Computed values

* (001) face of silicon (2×1 structure, rest of the surface covered with H), band of the umbrella of GeH3 bonded to Ge (one mode per cell) at the reacting site after the step GeH4(g) → GeH3* + H* (at the two atoms of one dimer (bare Ge and bare Ge)), cell covering 2.4 square nanometres: PBEsol (remark: not checked against measurements; the product may have lower forms) infrared band strength per cell for out-of-plane polarisation 93 km/mol
* titanium monosilicide (TiSi) (space group Pnma), B interstitial (B_{i}), lowest-energy site, B coordinated by 2 Si and 4 Ti, referenced to α-rhombohedral B: r2SCAN (remark: not checked against measurements) energy of solution ΔE_sol (ZPE not included) 1.42 eV
* a-InGaZnO (In:Ga:Zn = 3:2:1), In atom (with a share of the trapped electrons; neighbours O at 2.23, 2.23, 2.24 and 2.38 Å; nearest metal In at 2.81 Å; 4.25 Å from the defect) at interstitial H (charge -1; as a hydroxyl; nearest metals Zn at 2.3 Å, Ga at 2.5 Å, In at 2.7 Å, In at 2.7 Å and In at 2.7 Å): r2SCAN (remark: not checked against measurements; a learned potential made the glass; it may ionize in a larger cell; metals trap two of the electrons, and in HSE06 such forms are almost never as stable as charge +1; includes a lasting rearrangement of the glass; without the cell's charged background, about 0.2 eV higher per unit of positive charge; with the core hole its sign may differ) initial-state indium 1s core-electron binding energy minus its mean value in the film without defects 0.49 eV, ΔEB(In 1s, initial state) with respect to the same site in the defect-free cell 0.20 eV
* 4H-SiC (P63mc) doped with aluminum to 3.0×10²¹ cm⁻³ (6.25% of the carbon sites), neutral dopants periodically arranged on hexagonal sites (4 Si neighbors, symmetry 3m), undoped lattice constants from r2SCAN, SOC omitted: HSE06 on r²SCAN geometries (remark: not checked against measurements; another form is close in energy, and other methods may prefer it; the conduction band edge is ill-defined) shift on doping of the fourth-lowest level into which the conduction band edge splits (minority spin) 0.552 eV, spectral weight of the fourth-lowest level into which the conduction band edge splits (minority spin) 16 %
* AlAs4In3 (space group P-43m), Mo interstitial (Mo_{i}), ordered phase of the alloy: r²SCAN+rVV10 nearest-neighbour distance dNN of Mo (neighbour: Al), charge +3 2.76 angstrom, nearest-neighbour distance dNN of Mo (neighbour: Al), charge +2 2.61 angstrom
* amorphous SiO2 with 4.1×10¹⁴ OH/cm², reaction Ru(tmm)(CO)3 → Ru(tmm)(CO)2* + CO (Ru(tmm)(CO)3 = tricarbonyl(trimethylenemethane)ruthenium) at a full inhibitor layer of butanoic acid (bound by nPrCOOH + OH* → C4H7O2* + H2O; 3.4 per nm²), cell footprint 1.45 nm²: optB88-vdW//r²SCAN+rVV10 (remark: not checked against measurements; one patch of a glass that a learned potential made; the separated products may be too high; the slab has a lower form) ΔEr for non-interacting reactants going to non-interacting products 1.26 eV
* InAl7N8 (space group Cm), W on In's site, an ordered alloy, with the pure elements as reservoirs: HSE06 (remark: a hybrid suits this metal reservoir poorly; not checked against measurements) formation energy in the -1 charge state with the Fermi level at the valence band maximum 7.06 eV
* polar orthorhombic hafnium(IV) oxide (space group Pca21), F-H pair (F_{O}–H_{i}), charge 0, at a 3-fold site of O, C1 symmetry, local vibrational mode: the 3rd highest of 3: r2SCAN harmonic frequency 1086 1/cm, harmonic LVM frequency ω after D-for-H substitution at the defect 824 1/cm
* gas-phase reaction SiI3OC(CH3)(CHC(CH3)(O)) → CH3CCC(CH3)O + SiI3OH: PBE0-D3(BJ) size of the transition state's single imaginary frequency 1118 1/cm, r(C···H) of the scissile bond in the transition structure 1.197 angstrom, r(C···O) of the scissile bond in the transition structure 2.251 angstrom, length of the forming O-H bond in the transition state 1.517 angstrom
* Li dopant on the Zn sublattice at the (21-30)-plane 180° domain wall in wurtzite ZnO, IDB* model, kink interval 2½ cells, step mechanism: kink motion, charge: -1, wall area per defect: 89 Å²: LDA on r²SCAN+rVV10 geometries (remark: not checked against measurements; uncorrected for its images' field, which can attract the wall) energy barrier for the DW to step through the point defect, easy direction of motion 0.482 eV, barrier to the wall stepping through the defect in the less favorable direction 0.482 eV, highest overall energy barrier for domain-wall motion past the defect in the easier direction 0.582 eV, overall energy barrier for the domain wall to pass the defect, harder direction 0.611 eV
* SiBr3Cl_ads → SiBr2Cl_ads + Br_ads on silicon-terminated tetragonal WSi2(112): harmonic transition-state theory on optB88-vdW//rev-vdW-DF2 (remark: the same calculation in rev-vdW-DF2 missed its lab check on barriers) lg(k_fwd/s⁻¹) at 200 °C 9.0, lg(k_fwd/s⁻¹) at 300 °C 9.6, lg(k_fwd/s⁻¹) at 400 °C 10.0, log10 of the backward rate constant in site⁻¹ s⁻¹ at 300 °C and unit coverages -5.2, log10 of the reaction probability per incident gas molecule at 300 °C -2.2
* the reaction CH3CHO* + O* → CH3CO* + OH* on Mo(110): optB88-vdW//rev-vdW-DF2 (remark: the same calculation in rev-vdW-DF2 missed its lab check; a lower path, on which other bonds change too, may exist) barrier height from the separately adsorbed reactants 1.58 eV
* clean Ir(111) surface, surface Ir atom (bonded to H and 9 Ir; level with the adsorbate-free surface's top heavy atom; one of 3 alike) beside reacted B2H6 (split into B2H3 (on Ir) and 3 × H (on Ir)), θ = 0.98 nm⁻²: RPBE ΔSCF on r²SCAN+rVV10 geometries (remark: its lab check passed, but had no case like this; other products may be lower) Ir 4f7/2 core-level binding energy relative to EF (calibrated against one experimental peak) 60.33 eV, Ir 4f7/2 relative binding energy (substrate line set to zero) -0.48 eV
* crystalline germanium (Fd-3m) with 8.1×10²⁰ cm⁻³ of antimony impurities occupying 1.85% of the lattice sites, periodic charge-neutral doping, pristine r2SCAN lattice constants, SOC not included, using the L-valley conduction band edge: HSE06 on r²SCAN geometries (remark: not checked against measurements; the sampled k-points may miss some valleys) Fermi level position above the CBM 0.428 eV
* the gas-phase reaction TiCl3I → TiCl2I + Cl: a collision-limit estimate on PBE0-D3(BJ) (remark: not checked against measurements) log₁₀ of the upper-bound high-pressure-limit rate coefficient in s⁻¹ at 200 °C -23.4, log₁₀ of the upper-bound high-pressure-limit rate coefficient in s⁻¹ at 300 °C -16.3, log₁₀ of the upper-bound high-pressure-limit rate coefficient in s⁻¹ at 400 °C -11.4
* unsupported 4-cation-layer slab model of the (11-20) surface of α-Ga2O3 (corundum, R-3c), indexing cell: 5.0 × 5.0 × 13.4 Å, adsorbates: none: r²SCAN+rVV10 (remark: not checked against measurements; it may have no barrier to the lower form; only metastable) surface energy per unit area (mean of both faces) 1.92 J m-2, energy relative to the bulk β (C2/m) phase 580.0 meV per cation, ΔE above the lowest-energy configuration found for the same film 15 meV per cation, absolute vacuum-level difference between the two surfaces 0.28 eV
* gas-phase reaction Zn(N(CH3)2)(C2H5) → Zn(N(CH3)2) + C2H5: a collision-limit estimate on ωB97M-V//PBE0-D3(BJ) with Lindemann falloff (remark: not checked against measurements) log10 of the upper-bound first-order rate constant (s⁻¹) at 300 °C under 100 Pa of N2 -7.5
* anatase (titanium(IV) oxide), Ti vacancy defect (Vac_{Ti}), charge 0, spin 1, about C1 symmetry, nucleus: O with 1 O at 1.21 Å and 2 Ti at 2.47 to 2.69 Å, 1.21 Å from the atom with the most spin: r²SCAN on HSE06 geometries (remark: the state is in doubt) nuclear quadrupole coupling constant of ¹⁷O -9.30 MHz, Voronoi atomic spin population ρ 0.882 electrons
* gaseous Mo(PhEt)⁻, anion of: (ethylbenzene)molybdenum: ωB97M-V//ωB97X-D3(BJ) spin degeneracy of the electronic ground state 2
* dissociative electron capture by gaseous CH2CHO to form the HCO⁻ anion and neutral CH2, parent molecule: vinoxy radical: ωB97M-V//ωB97X-D3(BJ) (remark: not checked against measurements) thermodynamic energy threshold E_thr at 0 K 3.93 eV
* a 6-atom Ni cluster on bare θ-TaN(0001), ending in Ta, lowest heaped or upright form: PBEsol min. d(Ni–Ni), intracluster 2.26 angstrom, d_min to surface Ta 2.41 angstrom, sum of the Bader charges of the cluster atoms -2.47 e, Σm_Hirshfeld over the cluster atoms (spin only) 0.1 μ_B, adhesion energy relative to the free cluster frozen in its supported geometry (positive = bound) 18.25 eV
* InNi2Ti2 (space group P42/mnm), relaxed using the r2SCAN functional: r²SCAN+SOC + Boltzmann transport with a constant mean free path (remark: the same calculation in r2SCAN missed its lab check; so anisotropic that a polycrystal's value can lie far from the mean) 295 K Hall concentration (unsigned, from the mean Hall coefficient) 1.22 ×10²² cm⁻³, Hall mobility at 295 K normalized to a 1 nm mean free path 3.12 cm2/V·s
* amorphous In-Ga-Zn oxide (In:Ga:Zn = 5:1:6), O atom (neighbours Zn at 1.97 Å (which has 4 O), Zn at 2.06 Å (5 O), In at 2.09 Å (6 O)), defect-free, quenched sample 3, 1 eV broadening, energy scale calibrated to ZnO's measured peak: LAK with a full core hole on r²SCAN geometries (remark: such values missed their lab check; a learned potential made the glass) O K-edge absorption onset at a cross section of 0.25 Mb 531.28 eV, O K-edge XAS centroid (528–548 eV) 538.12 eV, energy position of peak 1 of 5 in the O K-edge X-ray absorption near-edge structure 532.9 eV, O K-edge XAS peak position (peak 2 of 5) 535.7 eV, O K-edge XANES peak position (peak 3 of 5) 538.5 eV, E_peak (O K-edge XAS, peak 4 of 5) 541.8 eV
* isolated Ru atom on free-standing monolayer 1H-MoS2 containing a tilt grain boundary of misorientation angle 21.8° made of 5- and 7-membered rings with Mo-Mo homoelemental bonds, as adsorbed: r²SCAN+rVV10 (remark: this method missed its lab check) out-of-plane distance from the centre plane of the sheet 1.20 angstrom